| Compound | Space group | Method | Result |
|---|---|---|---|
| Ca2Zn3Ga4Ge | P-4m2 | r²SCAN | per-atom electron population of the occupied Ge(4s) states 1.4; barycentre of the filled part of the Ge 4s band referenced to the Fermi energy -8.88 eV; per-atom electron population of the occupied Ge(4p) states 3.0; barycentre of the filled part of the Ge 4p band referenced to the Fermi energy -3.99 eV |
| orthorhombic Co6Mn5As | Immm | r²SCAN | per-atom electron population of the occupied Mn(3d) states 5.7; barycentre of the filled part of the Mn 3d band referenced to the Fermi energy -2.19 eV; per-atom electron population of the occupied Co(3d) states 7.9; barycentre of the filled part of the Co 3d band referenced to the Fermi energy -1.89 eV; per-atom electron population of the occupied As(4s) states 1.6; barycentre of the filled part of the As 4s band referenced to the Fermi energy -12.58 eV |
| monoclinic MnZnKCl5 | C2/c | r2SCAN+U+rVV10 | per-atom electron population of the occupied Cl(3p) states 5.7; Cl 3p-band center vs. VBM (occupied states) -2.13 eV |
| monoclinic GaZn2Sc2 | C2/m | r²SCAN | per-atom electron population of the occupied Ga(4p) states 3.3; barycentre of the filled part of the Ga 4p band referenced to the Fermi energy -2.56 eV |
| tetragonal zinc selenate | I-4 | r²SCAN | per-atom electron population of the occupied Zn(3d) states 9.9; Zn 3d-band center vs. VBM (occupied states) -3.61 eV; per-atom electron population of the occupied Se(4p) states 1.4; Se 4p-band center vs. VBM (occupied states) -5.33 eV; per-atom electron population of the occupied O(2p) states 5.0; O 2p-band center vs. VBM (occupied states) -2.25 eV |
| PtHg2 | P4/mmm | r²SCAN | per-atom electron population of the occupied Pt(5d) states 9.3; barycentre of the filled part of the Pt 5d band referenced to the Fermi energy -3.13 eV; per-atom electron population of the occupied Hg(5d) states 9.9; barycentre of the filled part of the Hg 5d band referenced to the Fermi energy -7.61 eV |
| Li3V2O4F2 | P21/m | r2SCAN+U | per-atom electron population of the occupied V(3d) states 3.0; V 3d-band center vs. VBM (occupied states) -3.53 eV; per-atom electron population of the occupied O(2p) states 5.0; O 2p-band center vs. VBM (occupied states) -4.56 eV; per-atom electron population of the occupied F(2p) states 5.8; F 2p-band center vs. VBM (occupied states) -5.45 eV |
| Ba3TiTa4O15 | P4/mbm | r²SCAN | per-atom electron population of the occupied O(2p) states 5.0; O 2p-band center vs. VBM (occupied states) -2.58 eV |